First-principles data

polar orthorhombic (Pca21) HfO$_{2}$ with Mn on 9.38% of the cation sites and compensating vacancies on 4.69% of the O sites (stress-free, one SQS (Hf$_{29}$Mn$_{3}$O$_{61}$), homogeneous switching, polar layers become spacers and spacers become polar) was studied in r²SCAN (remark: the same calculation in r2SCAN+rVV10 missed its lab check; the polar phase is strongly distorted; real films switch at far lower fields), where its intrinsic coercive field from max. dE/dP along the path, forward switching equals 7.7 MV/cm and its intrinsic switching field from the maximum slope of the energy path, backward equals 3.7 MV/cm.
Within GGA-PBEsol, HfO$_{2}$ (polar orthorhombic, No. 29) doped with La and Mo on 6.25% and 3.12% of the cation sites respectively (stress-free, one SQS (Hf$_{29}$La$_{2}$MoO$_{64}$), homogeneous switching, polar layers become spacers and spacers become polar) (remark: the same calculation in r2SCAN+rVV10 missed its lab check; another path to the same state is lower; real films switch at far lower fields) is found to have an intrinsic coercive field from max. dE/dP along the path, forward switching of 11.6 MV/cm and an intrinsic switching field from the maximum slope of the energy path, backward of 11.7 MV/cm.
polar orthorhombic (Pca21) ZrO2 with Al on 6.25% of the cation sites and compensating vacancies on 1.56% of the O sites ((001) film at -1% biaxial strain, one quasi-random Zr30Al2O63 cell, uniform polarization reversal with oxygen crossing the cation planes, through Pbcm) was studied in r²SCAN (remark: the same calculation in r2SCAN+rVV10 missed its lab check; real films switch at far lower fields), where its intrinsic coercive field from max. dE/dP along the path, forward switching equals 16.7 MV/cm and its intrinsic switching field from the maximum slope of the energy path, backward equals 12.3 MV/cm.
polar orthorhombic (Pca21) Hf0.5Zr0.5O2 with Y on 6.25% of the cation sites and Ta on 6.25% of the cation sites (stress-free, one quasi-random Hf14Zr14Y2Ta2O64 cell, uniform polarization reversal with the polar and spacer layers swapping roles) was studied in GGA-PBEsol (remark: the same calculation in r2SCAN+rVV10 missed its lab check; another path to the same state is lower; real films switch at far lower fields), where its intrinsic coercive field from max. dE/dP along the path, forward switching equals 14.3 MV/cm and its intrinsic switching field from the maximum slope of the energy path, backward equals 14.4 MV/cm.
Within GGA-PBEsol, polar orthorhombic (Pca21) Hf$_{0.5}$Zr$_{0.5}$O$_{2}$ with Ga on 6.25% of the cation sites and compensating vacancies on 1.56% of the O sites (film orientation (001), biaxial strain -3%, one Hf$_{15}$Zr$_{15}$Ga$_{2}$O$_{63}$ SQS, switching path: uniform, via Pbcm, oxygen through the cation planes) (remark: the same calculation in r2SCAN+rVV10 missed its lab check; real films switch at far lower fields) is found to have an intrinsic coercive field from max. dE/dP along the path, forward switching of 13.4 MV/cm and an intrinsic switching field from the maximum slope of the energy path, backward of 12.9 MV/cm.
hafnium-doped wurtzite AlN (6.25% of the cation sites) with 2.08% compensating cation vacancies (cell relaxed to zero stress, single Al$_{44}$Hf$_{3}$N$_{48}$ SQS, all units switched together via the layered hexagonal phase) was studied in r²SCAN (remark: the same calculation in r2SCAN+rVV10 missed its lab check; real films switch at far lower fields), where its intrinsic coercive field from max. dE/dP along the path, forward switching equals 25.2 MV/cm and its intrinsic switching field from the maximum slope of the energy path, backward equals 24.9 MV/cm.
polar orthorhombic (Pca21) HfO$_{2}$ with Sr on 3.12% of the cation sites and compensating vacancies on 1.56% of the O sites (film orientation (001), biaxial strain -1%, one Hf$_{31}$SrO$_{63}$ SQS, switching path: uniform, via Pbcm, oxygen through the cation planes) was studied in r2SCAN+rVV10 (remark: this method missed its lab check; real films switch at far lower fields), where its intrinsic coercive field from max. dE/dP along the path, forward switching equals 20.7 MV/cm and its intrinsic switching field from the maximum slope of the energy path, backward equals 19.7 MV/cm.
Within GGA-PBEsol, wurtzite AlN with Sc on 41.7% of the cation sites, with the dopants filling whole columns along c (stress-free, Al28Sc20N48 cell, uniform polarization reversal through the layered hexagonal structure) (remark: the same calculation in r2SCAN+rVV10 missed its lab check; real films switch at far lower fields) is found to have an intrinsic coercive field from max. dE/dP along the path, forward switching of 7.2 MV/cm and an intrinsic switching field from the maximum slope of the energy path, backward of 7.2 MV/cm.
Pca2₁ Hf$_{0.5}$Zr$_{0.5}$O$_{2}$ with 25% Ce on the cation sites (zero stress, one Hf$_{12}$Zr$_{12}$Ce$_{8}$O$_{64}$ SQS supercell, coherent switching, oxygen moving across the cation planes, Pbcm pathway) was studied in GGA-PBEsol (remark: the same calculation in r2SCAN+rVV10 missed its lab check; real films switch at far lower fields), where its intrinsic coercive field from max. dE/dP along the path, forward switching equals 13.6 MV/cm and its intrinsic switching field from the maximum slope of the energy path, backward equals 13.9 MV/cm.
Within DFT-LDA, wurtzite Al0.67Sc0.33N with Ga on 16.7% of the cation sites ((0001) film at -1% biaxial strain, one quasi-random Al24Sc16Ga8N48 cell, uniform polarization reversal through the layered hexagonal structure) (remark: the same calculation in r2SCAN+rVV10 missed its lab check; real films switch at far lower fields) is found to have an intrinsic coercive field from max. dE/dP along the path, forward switching of 25.3 MV/cm and an intrinsic switching field from the maximum slope of the energy path, backward of 25.5 MV/cm.
Within r²SCAN, Pca21-phase ZrO$_{2}$ in which Ce fills adjacent cation planes normal to b in turn, on 6.25% of the cation sites (stress-free conditions, Zr$_{30}$Ce$_{2}$O$_{64}$ computational cell, concerted polarization reversal of the whole cell via the tetragonal state) (remark: the same calculation in r2SCAN+rVV10 missed its lab check; real films switch at far lower fields) is found to have an intrinsic coercive field from max. dE/dP along the path, forward switching of 9.0 MV/cm and an intrinsic switching field from the maximum slope of the energy path, backward of 9.0 MV/cm.
Within DFT-LDA, wurtzite Al0.75Sc0.25N with La on 8.33% of the cation sites (stress-free, one quasi-random Al32Sc12La4N48 cell, uniform polarization reversal through the layered hexagonal structure) (remark: the same calculation in r2SCAN+rVV10 missed its lab check; real films switch at far lower fields) is found to have an intrinsic coercive field from max. dE/dP along the path, forward switching of 16.7 MV/cm and an intrinsic switching field from the maximum slope of the energy path, backward of 17.0 MV/cm.
Pca21-phase HfO$_{2}$ with silicon on 6.25% of its cation sites and charge-uncompensated vacancies on 1.56% of its O sites (stress-free, single Hf$_{30}$Si$_{2}$O$_{63}$ special quasirandom structure, collective polarization reversal through the nonpolar tetragonal intermediate) was studied in r²SCAN (remark: the same calculation in r2SCAN+rVV10 missed its lab check; the tetragonal structure is distorted; real films switch at far lower fields), where its intrinsic coercive field from max. dE/dP along the path, forward switching equals 12.3 MV/cm and its intrinsic switching field from the maximum slope of the energy path, backward equals 25.4 MV/cm.
Within r2SCAN+rVV10, polar orthorhombic (Pca21) ZrO$_{2}$ with Mn on 3.12% of the cation sites and compensating vacancies on 1.56% of the O sites (stress-free, one SQS (Zr$_{31}$MnO$_{63}$), homogeneous switching, polar layers become spacers and spacers become polar) (remark: this method missed its lab check; real films switch at far lower fields) is found to have an intrinsic coercive field from max. dE/dP along the path, forward switching of 9.1 MV/cm and an intrinsic switching field from the maximum slope of the energy path, backward of 7.4 MV/cm.
Sc/F co-substituted polar orthorhombic ZrO$_{2}$, Sc at 6.25% of the cation sublattice and F at 3.12% of the anion sublattice (stress-free, single Zr$_{30}$Sc$_{2}$O$_{62}$F$_{2}$ special quasirandom structure, collective polarization reversal through the nonpolar tetragonal intermediate) was studied in r2SCAN+rVV10 (remark: this method missed its lab check; real films switch at far lower fields), where its intrinsic coercive field from max. dE/dP along the path, forward switching equals 11.8 MV/cm and its intrinsic switching field from the maximum slope of the energy path, backward equals 10.3 MV/cm.
Within r2SCAN+rVV10, polar orthorhombic (Pca21) HfO$_{2}$ with Al on 6.25% of the cation sites and compensating vacancies on 1.56% of the O sites (stress-free, one SQS (Hf$_{30}$Al$_{2}$O$_{63}$), homogeneous switching, polar layers become spacers and spacers become polar) (remark: this method missed its lab check; another path to the same state is lower; real films switch at far lower fields) is found to have an intrinsic coercive field from max. dE/dP along the path, forward switching of 14.5 MV/cm and an intrinsic switching field from the maximum slope of the energy path, backward of 10.9 MV/cm.